{"compound": "wurtzite zinc oxide", "system": "N_i defect, charge 0, spin 1/2, about Cs symmetry, nucleus: Zn with 1 N at 1.93 Å and 3 O at 1.96 to 1.97 Å, 1.93 Å from the atom with the most spin", "method": "PBEsol on HSE06 geometries", "quadrupole coupling eQVzz/h of ⁶⁷Zn [MHz]": -10.9, "net spin on the atom (in its Voronoi cell) [electrons]": 0.011}